First-principles data

orthorhombic YPtZn in Cmcm, no. 63 | r²SCAN | stiffness coefficient c11 181 GPa | stiffness coefficient c12 93.3 GPa | stiffness coefficient c13 90.4 GPa | stiffness coefficient c22 166 GPa | stiffness coefficient c23 76.9 GPa | stiffness coefficient c33 164 GPa
monoclinic AgCrP2O7 in P21/c, no. 14 | r²SCAN+U | V/N 11.7 Å^3/atom
CsK2Pb2Br7 in Imm2 | r²SCAN+rVV10 | 5p orbital population per Cs atom (occupied states) 6.0 | centre of gravity of the occupied Cs 5p states with respect to the top of the valence band -7.46 eV | 3p orbital population per K atom (occupied states) 6.0 | centre of gravity of the occupied K 3p states with respect to the top of the valence band -12.40 eV | 6s orbital population per Pb atom (occupied states) 2.0 | centre of gravity of the occupied Pb 6s states with respect to the top of the valence band -6.78 eV
Hf3CBi2 in Immm | r²SCAN+rVV10 | lightness (L*) 74 | CIE 1976 a* coordinate -2 | CIE b* -2 | chroma (C*ab) 3
trigonal Ti3SBr6Cl in P3m1, no. 156 | HSE06 | calculated band gap 2.31 eV
orthorhombic Cr2RhIr in Pmm2, no. 25 | r²SCAN | ρλ along the worst axis 18.5 ×10⁻¹⁶ Ω m²
tetragonal Ba2Au3InBi4 in P-4m2, no. 115 | r²SCAN+rVV10 | V/N 29.8 Å^3/atom
orthorhombic CaAg2NiF6 in Pmmn, no. 59 | r²SCAN+U | Weiss temperature -1.2 K